Calculated properties

| Compound | System | Method | Remark | Result |
|---|---|---|---|---|
| wurtzite GaN with Li on 4.17% of the cation sites and Zr on 8.33% of the cation sites | stress-free, one quasi-random Ga42Zr4Li2N48 cell, single domain | r²SCAN+rVV10 | not checked against measurements | C11 317 GPa; C12 131 GPa; C13 105 GPa; C33 330 GPa; C44 84 GPa |
| polar o-HfO2 with 6.25% of the cations replaced by Si | ε_biax = 0%, (001) film, one Hf30Si2O64 SQS, monodomain, axes: 1 long, 3 along P (P = 0 in fluorite) | DFT-LDA | not checked against measurements | C11 352 GPa; C22 398 GPa; C33 400 GPa; C23 146 GPa; C13 114 GPa; C12 144 GPa |
| Sc-doped wurtzite AlN with Sc on 41.7% of cation sites | (0001)-oriented film at 0% biaxial strain, single Al28Sc20N48 special quasirandom structure, monodomain | DFT (PBEsol) | not checked against measurements | C11 284 GPa; C12 153 GPa; C13 138 GPa; C33 142 GPa; C44 100 GPa |
| Lu-doped wurtzite GaN with Lu on 41.7% of cation sites | single-domain, fully relaxed Ga28Lu20N48 supercell, one special quasi-random structure | HSE06 hybrid DFT | not checked against measurements | C11 244 GPa; C12 125 GPa; C13 119 GPa; C33 197 GPa; C44 69 GPa |
| Ti,C-codoped wurtzite Al0.67Sc0.33N with 2.08% of the cation sites occupied by Ti and 2.08% of the anion sites by C | single-domain, fully relaxed Al31Sc16TiCN47 supercell, one special quasi-random structure | HSE06 hybrid DFT | not checked against measurements | C11 314 GPa; C12 151 GPa; C13 134 GPa; C33 201 GPa; C44 107 GPa |
| Pca2₁ Hf0.5Zr0.5O2 with 6.25% Ba on cation sites, compensated by vacancies on 3.12% of O sites | ε_biax = +2%, (001) film, one Hf15Zr15Ba2O62 SQS, monodomain, axes: 1 long, 3 along P (P = 0 in fluorite) | r²SCAN+rVV10 | not checked against measurements | C11 228 GPa; C22 298 GPa; C33 309 GPa; C23 86 GPa; C13 62 GPa; C12 56 GPa |
| wurtzite AlN with Nd on 33.3% of the cation sites | stress-free, one quasi-random Al32Nd16N48 cell, single domain | r²SCAN+rVV10 | not checked against measurements | C11 220 GPa; C12 117 GPa; C13 108 GPa; C33 239 GPa; C44 53 GPa |
| polar orthorhombic (Pca21) ZrO2 with Gd on 3.12% of the cation sites and Ta on 3.12% of the cation sites | fully relaxed, one Zr30GdTaO64 special quasirandom structure (SQS), single-domain, x_1 along the long axis and x_3 along P, with P referenced to fluorite | DFT-LDA | not checked against measurements | C11 395 GPa; C22 390 GPa; C33 366 GPa; C23 132 GPa; C13 127 GPa; C12 164 GPa |